Computed values

1. Zn2SnO4(110) surface (space group Cmmm, #65), slab thickness = 9.6 Å: DFT-r2SCAN surface formation energy 0.55 J/m^2